With DFT (r2SCAN), we obtain for a Ga atom (bonded to 4 O at 1.80 to 1.87 Å) in low-density a-InGaZnO₄ (ρ = 5.24 g/cm³) (defect-free, quenched sample 1) (remark: such values missed their lab check; a learned potential made the glass) a ⁷¹Ga quadrupole coupling C_Q (eQV_zz/h) of -14.0 MHz and a η (EFG) of 0.54.